Calculated properties

reaction SiH3Cl* → SiH3* + Cl* on Si-terminated C54-TiSi2(111) precovered with 10.3 Cl per nm², surface cell area 1.36 nm² / r2SCAN+rVV10//rev-vdW-DF2 (remark: the same calculation in rev-vdW-DF2 missed its lab check on clean surfaces' barriers; the surface itself rearranges; the layer rearranges into a lower form than its reference; the layer has a lower arrangement that the search missed; the barrier may be too high, as the path starts above the reactants' lowest state; counts from the reactant's rearranged layer; the top may be too high, as its layer is in a higher form than the reactant's; may include a further rebuilding of the surface) / reaction barrier measured from the adsorbed reactant: 2.45 eV / reverse activation barrier from the separately adsorbed products: 1.77 eV
In-Ga-Zn oxide (amorphous, 5:1:6 metal atomic ratio), O atom (neighbours In at 2.09 Å (which has 5 O), In at 2.18 Å (6 O), In at 2.21 Å (5 O), Zn at 2.25 Å (4 O)), sample from quench run 3, no defects, structurally rearranged to lower energy, line broadening of 1 eV, absolute energy scale set by the measured peak of ZnO / r2SCAN with a full core hole (remark: such values missed their lab check; a learned potential made the glass) / leading-edge position of the O K-edge XAS at σ_abs = 0.25 Mb: 531.39 eV / normalized first moment of the O K-edge XAS spectrum over 528–548 eV: 538.08 eV / O K-edge XANES peak energy (peak 1 of 2): 533.1 eV / energy position of oxygen K-edge XANES peak 2 of 2: 536.7 eV
In-Ga-Zn oxide (amorphous, 4:1:1 metal atomic ratio), Ga atom (bonded to 5 O; 3.93 Å from the defect) at an O vacancy (charge +2; the missing O was bonded to 3 In and 1 Ga; nearest metals In at 2.2 Å, Ga at 2.2 Å, In at 2.4 Å, In at 2.7 Å and Zn at 3.0 Å) / r2SCAN (remark: not checked against measurements; a learned potential made the glass; includes a lasting rearrangement of the glass; without the cell's charged background, about 0.2 eV higher per unit of positive charge; with the core hole its sign may differ) / initial-state gallium 1s core-electron binding energy minus its mean value in the film without defects: 0.52 eV / ΔEB(Ga 1s, initial state) with respect to the same site in the defect-free cell: 0.26 eV
oxygen vacancy (V_O) in low-density amorphous InGaZnO4 (ρ = 5.24 g/cm³), mean over O sites coordinated by 3 In and 1 Ga / r2SCAN (remark: a learned potential made the glass; not checked against measurements) / energy offset from the mean O site, q = +2: -0.07 eV
orthorhombic antipolar polymorph of ZrO2 with Pbca symmetry, epitaxially strained to the (111) plane of the polar phase at +1% biaxial strain, in its own lowest-energy orientation / PBEsol (remark: not checked against measurements) / shortest lattice parameter of the pseudocubic cell: 5.053 Å / intermediate pseudo-cubic cell parameter: 5.089 Å / length of the longest pseudocubic cell edge: 5.273 Å
In-Ga-Zn oxide (amorphous, 1:3:6 metal atomic ratio), In atom (neighbours O at 2.17, 2.17, 2.19, 2.21, 2.21 and 2.24 Å; nearest metal Zn at 2.97 Å), melt-quench model no. 1, without defects / r2SCAN ΔSCF (remark: not checked against measurements; a learned potential made the glass) / EB(In 3d) − ⟨EB(In 3d, defect-free film)⟩: -0.15 eV
SiH3I/IrSi(011), Si-terminated, axes b < a < c / detailed balance with unit sticking on r2SCAN+rVV10//rev-vdW-DF2 (remark: the same calculation in rev-vdW-DF2 missed its lab check on binding energies; some starts fell apart, so it may be short-lived) / desorption rate constant at 200 °C, log10(k/s⁻¹): 9.0 / desorption rate constant at 300 °C, log10(k/s⁻¹): 10.1 / desorption rate constant at 400 °C, log10(k/s⁻¹): 10.9
process CF3SF5(g) + e⁻ → SF5CF2(g) + F⁺(g) + 2e⁻, parent molecule: trifluoromethylsulfur pentafluoride / r2SCAN-D4//ωB97X-D3(BJ) (remark: not checked against measurements) / 0 K thermochemical threshold energy: 22.63 eV
clean Si(001)-(2×1) under −3.0% biaxial strain, reaction 2 Bi (top layer) → Bi2(g) + a dimer vacancy (desorption of a group V dimer) at the two atoms of one dimer (bare Bi and bare Bi), 2.22 nm² surface cell / HSE06-D3(BJ)//r2SCAN+rVV10 (remark: not checked against measurements) / reaction energy ΔEr to the isolated products: 5.55 eV
decomposition of surface-bound CH3C(C)C(CH2)CH2 to surface-bound CH2CCH2 and CH3CC on aluminum-terminated RuAl(100) / optB88-vdW//rev-vdW-DF2 (remark: the same calculation in rev-vdW-DF2 missed its lab check) / reaction barrier measured from the adsorbed reactant: 1.55 eV
bare (0001)-oriented α-Al2O3 substrate, reaction H2 → H* + H* (dissociative adsorption), 1.37 nm² surface cell / ωB97M-V//r2SCAN+rVV10 (remark: r2SCAN+rVV10 missed its lab check on barriers) / activation barrier relative to the adsorbed state: 0.87 eV / saddle-point energy relative to the separated reactants: 0.66 eV / barrier for the reverse reaction: 1.17 eV
methylated amorphous SiO2 (a model of SiOCH), with 2.8 Si-CH3 and 1.4 OH per nm², reaction O-H* + Al(iBu)3 → O-Al(iBu)2* + isobutane (Al(iBu)3 = triisobutylaluminium), 1.45 nm² cell, gas at 10 Pa / transition-state theory on HSE06-D3(BJ)//r2SCAN+rVV10 (remark: not checked against measurements; one patch of a glass that a learned potential made; the slab may have a lower form) / activation energy from the local Arrhenius slope for gaseous product desorption at 250 °C: 0.31 eV / 250 °C desorption rate constant of the gaseous product, as log10(k/s⁻¹): 12.5
AlAs (F-43m, #216), intrinsic stacking fault (ISF) on (111), εzz = −3% (z ∥ plane normal), enthalpy at the corresponding fixed σzz / LDA on r2SCAN geometries (remark: not checked against measurements) / fault energy per unit area: 31.2 mJ/m²
removal of one fluorine atom from an isolated SeF5 molecule to leave SeF4 / ωB97M-V//ωB97X-D3(BJ) (remark: not checked against measurements) / D_0: 1.22 eV
O at an interstitial site near the interface between (001)-oriented bixbyite In2O3 and an amorphous Al2O3 overlayer, distance to interface 2 = 1.9 Å, in a-Al2O3, local coordination 2 Al + 1 In at q = +2, 4 Al at q = -2 / HSE06 (remark: one site in one model; the defect moves or rebonds away from this site; its depth differs with its charge) / net magnetic moment (spin only) in charge state +2: 0.00 Bohr magnetons / O–Al bond length, the shortest bond of the O atom, in charge state +2: 1.77 Å / intrinsic atomic orbital (IAO) partial charge of O in charge state +2: -0.85 e
organosilicate glass (SiCOH) with one methyl group to each Si (modelled as Si22C22O33H66), reaction Si-O + HCl → Si-Cl + H-O of one molecule with one Si-O bond, at one 1.64 Å bond picked for a low transition state, with the attacked Si bonded to O at 1.62, O at 1.64, O at 1.65 and C at 1.84 Å, and the leaving O to 2 Si at an angle of 127° to the bond / r2SCAN+rVV10 (remark: the glass is a bond-switching model; rough, as the saddle's unstable mode wasn't resolved) / change in zero-point energy from the isolated gas molecule and empty glass to the transition state: 0.11 eV
TiSi (Pnma), F trapped at a vacancy of Si, F next to 3 Ti / r2SCAN / minimum F-Ti distance: 1.96 Å / off-center displacement of F from the vacancy at the nearest ideal Si site: 0.87 Å
bare W(110), surface W atom (bonded to 10 W, and to S of the adsorbate; 0.1 Å above the adsorbate-free surface's top heavy atom; one of 2 alike) beside intact adsorbed HexSH, coverage 0.88 per nm² / r2SCAN+rVV10 (remark: at best metastable, as a reacted form is lower) / shortest W–W bond: 2.70 Å / length of the longest tungsten–tungsten bond: 3.19 Å / r(W_surf–S_ads): 2.42 Å
reaction Mo(C6H6)* → Mo* + C6H6* on Si-terminated hexagonal MoSi2(10-11) / RPBE//rev-vdW-DF2 (remark: the saddle has no imaginary mode on a rigid slab; a much lower path may exist; DFT didn't follow the whole path) / reaction barrier measured from the adsorbed reactant: 2.88 eV
Ru (0001), bare, reaction Ru(tmm)(CO)3 → Ru(tmm)(CO)2* + CO* (Ru(tmm)(CO)3 = tricarbonyl(trimethylenemethane)ruthenium) at a full inhibitor layer of ethanethiol (bound by EtSH → C2H5S* + ½ H2; 6.3 per nm²), 1.57 nm² supercell / r2SCAN+rVV10 (remark: a spectator ligand has slipped on or left its metal; an unconfirmed saddle; the inhibitors move aside, over an unknown barrier) / Bader net atomic charge of the reacting C at the saddle point: 0.70 e
anatase TiO2 co-doped with 1 Y on Ti and 1 Cl on O sites per 8 formula units, lowest-energy ordering found, stress-free Cm structure, ideal anatase setting with a ≤ b, clamped single-domain response at 0 K / r2SCAN+rVV10 with PBEsol's Born charges and ε∞ (remark: this method missed its lab check; functionals give different space groups; the cell is polar, so this may be a frozen ferroelectric's response) / dielectric constant along a between fields of ±1 MV/cm: 81.9 / ΔPa at E = 1 MV/cm: 7.17 μC/cm² / energy-storage density W at E = 1 MV/cm (E ∥ a): 2.61 J/cm³
Si(001)-(2×1) surface terminated with hydrogen except at the reaction site, band of the umbrella of SiH3 bonded to Ge (2 modes per cell) at the reacting site after the step Si2H6(g) → SiH3* + SiH3* (at neighbouring atoms of two dimers in one row (bare Ge and bare Ge)), cell area 2.4 nm² / PBEsol (remark: not checked against measurements; the product may have lower forms) / IR intensity per cell with the field normal to the surface: 190 km/mol
gas-phase reaction WCl2 → WCl + Cl / a collision-limit estimate on PBE0-D3(BJ) (remark: not checked against measurements; a ground state's spin is unsure) / log10 of the upper-bound first-order rate constant (s⁻¹) in the high-pressure limit at 200 °C: -32.3 / log10 of the upper-bound first-order rate constant (s⁻¹) in the high-pressure limit at 300 °C: -23.9 / log10 of the upper-bound first-order rate constant (s⁻¹) in the high-pressure limit at 400 °C: -18.0
prereaction complex for the insertion AlF3(g) + SiF2(g) → Al(SiF3)F2(g), total electron spin 0 / r2SCAN-D4//ωB97X-D3(BJ) (remark: not checked against measurements) / 298 K enthalpy referenced to the isolated reactants: -52.3 kJ/mol
aqueous GeH(GeH3)2–H + F⁻ reaction (Ge–H scission, cluster model of germanium), 1 further explicit water, etchant at 1 mol/L, direct path with no adduct / PBE0-D3(BJ)/SMD//B3LYP-D4 (remark: this method missed its lab check; the change with temperature is unreliable; with so few waters the separated reactants lie too high, so the etchant seems too reactive; ωB97M-V's barriers for Ge and SiGe are far above those from measured etch rates) / log10(k_Eyring/s⁻¹) per bond at 80 °C with 1 mol/L etchant: -10.1
Mo (110), bare, reaction C2H3O* → CH3* + CO* at a full inhibitor layer of acetic acid (bound by AcOH → C2H3O* + O* + ½ H2; 3.9 per nm²), 1.54 nm² supercell / rev-vdW-DF2//r2SCAN+rVV10 (remark: r2SCAN+rVV10 missed its lab check on layers' densities and losses; the products may lie far above their lowest places) / E_rxn, adsorbed final state: 1.02 eV
the gas-phase reaction CH3CH(CH3)CH(CH3)CH3 → 2 CH3CHCH3 / ωB97M(2)//PBE0-D3(BJ) (remark: not checked against measurements) / molar enthalpy of reaction at 298 K: 356.9 kJ/mol
Mn5Si3-type Si3Y5, DFT-r2SCAN optimised crystal structure / PBEsol / Fermi velocity averaged over the Fermi surface: 2.44 ×10⁵ m/s
gaseous CMe, name: methylcarbon / binary-encounter-Bethe (BEB) theory on Hartree-Fock orbitals with an ωB97M-V threshold (remark: not checked against measurements) / Maxwellian electron-impact ionization rate coefficient at Te = 2 eV: 1.8e-16 m³/s / Maxwellian electron-impact ionization rate coefficient at Te = 3 eV: 1.2e-15 m³/s / Maxwellian electron-impact ionization rate coefficient at Te = 5 eV: 7e-15 m³/s / Maxwellian electron-impact ionization rate coefficient at Te = 10 eV: 3.5e-14 m³/s
MgO (Fm-3m), interstitial Fe, charge +2, 4 unpaired electrons, no free-carrier scattering, 1e20 defects/cm³, 300 K, relaxation-time approximation / PBEsol (partly with r2SCAN force constants) + T-matrix and Boltzmann transport (remark: the same calculation in r2SCAN missed its lab check on dopants that give free carriers; the defect's scattering is probably a little low; leaves out scattering by the defect's spin or reorientation) / frequency at which the cumulative κL reaches 50% of its total: 6.2 THz / MFP below which phonons contribute 50% of the lattice thermal conductivity: 19 nm
SiN(C(CH3)(NCH(CH3)2))(CH(CH3)2) adsorbed on Ni-terminated δ-Ni2Si(100) (axes b < a < c) / RPBE//rev-vdW-DF2 (remark: the same calculation in rev-vdW-DF2 missed its lab check; the surface itself rearranges) / formation energy ΔEf with respect to gaseous CH4, NH3, SiH4 and H2: 7.30 eV
gaseous Zn(SiMe3)2, name: bis(trimethylsilyl)zinc / binary-encounter-Bethe (BEB) theory on Hartree-Fock orbitals with an ωB97M-V threshold (remark: not checked against measurements) / total EI cross section (8 eV): 0.183 Å² / total EI cross section (10 eV): 0.880 Å² / total EI cross section (12 eV): 1.93 Å² / total EI cross section (15 eV): 4.53 Å² / total EI cross section (20 eV): 11.1 Å² / total EI cross section (30 eV): 20.0 Å²